InGaZnO4 (amorphous, quench rate = 3 K/ps), O atom (bonded to 1 In, 1 Ga and 1 Zn; to 1 In, 2 Ga and 1 Zn without the defect; 2.71 Å from the defect) at interstitial H (charge -1; as a hydroxyl; nearest metals Ga at 2.4 Å, Ga at 2.5 Å, Zn at 2.5 Å, Ga at 2.6 Å and In at 2.7 Å)
functional: r2SCAN
remark: not checked against measurements; a learned potential made the glass; metals trap two of the electrons, and in HSE06 such forms are almost never as stable as charge +1; includes a lasting rearrangement of the glass; without the cell's charged background, about 0.2 eV higher per unit of positive charge; with the core hole its sign may differ
initial-state O 1s core-level binding energy shift relative to the O average in the defect-free film: 0.15 eV
initial-state O 1s core-level binding energy shift relative to the same atom in the defect-free structure: -0.32 eV